[r2SCAN+rVV10] Hg8In [C2/m, #12], (110) face: surface energy = 0.5 J m-2
[r2SCAN] NbAl2 [Pnma], (210) surface: surface energy = 1.8 J m-2
[r2SCAN] LaAu2Zn3 [P6/mmm, #191], (21-31) face: surface energy = 1.1 J m-2
[PBEsol] CaNbO3 [Pnma, #62], (210) face: surface energy = 1.4 J m-2
[r2SCAN+rVV10] Si2Se [P21212, #18], (001) face: surface energy = 0.2 J m-2
[r2SCAN+rVV10] Tb3AlS6 [Cmc21, #36], (131) face: surface energy = 0.9 J m-2
[r2SCAN] Y3RuO6 [R-3, #148], (21-31) face (remark: may be polar): surface energy = 1.3 J m-2
[r2SCAN] Th3UN6 [R-3, #148], (11-23) face: surface energy = 1.3 J m-2